| Formula | System | Theory | Result |
|---|---|---|---|
| cyclo[C(CH3)(SiH)CHCHCHCH] adsorbed on Si-terminated PtSi(011) (axes b < a < c) | - | rev-vdW-DF2 | shortest Si–Pt bond length between adsorbate and surface 2.42 Å; shortest C–Si bond length between adsorbate and surface 1.94 Å; length of the longest C-C bond within the adsorbed species 1.59 Å; C–Si bond distance in the adsorbate 1.93 Å; Si–H bond distance in the adsorbate 1.51 Å |
| trisilylamine adsorbed on bare Pt(111) | coverage 0.94 per nm², reacted: split into Si3NH3 (on Pt) and 6 × H (on Pt), 6 Si-H bonds opened | rev-vdW-DF2 | shortest bond from adsorbate Si to surface Pt 2.32 Å |